Computed values

BaSr2Hf3O9 in Cmmm; GGA-PBE (remark: doubtful); hole mass (harmonic mean over directions): 1.250 m_e